Calculated properties

Task: estimate the DFT (PBEsol) result for Ru2CuAl3 in P3m1.
Answer: electronic density of states near the Fermi level (within about 0.2 eV) 0.561 states/eV per atom, arithmetic mean of the Voigt and Reuss shear moduli 85.57 GPa, VRH-averaged elastic modulus E 218.7 GPa, C11 279.6 GPa, C12 117.3 GPa and C13 83.87 GPa

Q: What does rev-vdW-DF2 give for PdNi2Al3 in #123?
A: The electronic density of states near the Fermi level (within about 0.2 eV) is 0.389 states/eV per atom.

Task: estimate the DFT (r2SCAN) result for Co2Zn2Ge in #164.
Answer: electronic density of states near the Fermi level (within about 0.2 eV) 0.571 states/eV per atom

Task: estimate the MVS result for BaCrF6 in #166 ((0001) plane strained biaxially by +0.5%).
Answer: electronic density of states near the Fermi level (within about 0.2 eV) 0.847 states/eV per atom, near-EF spin polarization 100 % and largest single-site spin moment (m_max) 2.057 μ_B

Q: What does r2SCAN+SOC give for ScTi3Ag4 in I4mm?
A: The electronic density of states near the Fermi level (within about 0.2 eV) is 0.663 states/eV per atom.

Task: estimate the hybrid DFT (HSE06) result for YSc2Pd3 in #123.
Answer: electronic density of states near the Fermi level (within about 0.2 eV) 0.529 states/eV per atom

Task: estimate the DFT (r2SCAN) result for PtRhCu2 in #65 (at the lattice parameters of PtAgCu2).
Answer: electronic density of states near the Fermi level (within about 0.2 eV) 1.117 states/eV per atom, Fermi-surface average of vF 3.020 10⁵ m/s, near-EF spin polarization -53.11 %, largest single-site spin moment (m_max) 0.812 μ_B, ħω_p (directional average) 5.894 eV and ρ0λ averaged over transport directions 7.030 10⁻¹⁶ Ω m²

Q: What does optB88-vdW give for SrMgZnGa2 in #119 (under 3 GPa)?
A: The electronic density of states near the Fermi level (within about 0.2 eV) is 0.411 states/eV per atom.

Q: What does DFT (LDA) give for LiPtGa2 in #225 (at the lattice parameters of LiPtAl2)?
A: The electronic density of states near the Fermi level (within about 0.2 eV) is 0.220 states/eV per atom and the Fermi-surface average of vF is 10.83 10⁵ m/s.

Q: What does SOGGA11 give for In3Bi2 in #164?
A: The electronic density of states near the Fermi level (within about 0.2 eV) is 0.434 states/eV per atom.

Task: estimate the r2SCAN+SOC result for HfTiNS in #186.
Answer: electronic density of states near the Fermi level (within about 0.2 eV) 0.426 states/eV per atom

Q: What does BEEF-vdW give for Sc2Te in #139 ((001) plane strained biaxially by +1.5%)?
A: The electronic density of states near the Fermi level (within about 0.2 eV) is 1.086 states/eV per atom, the strain energy is 3.399 meV per atom and the average in-plane stress (tensile positive) is 1.534 GPa.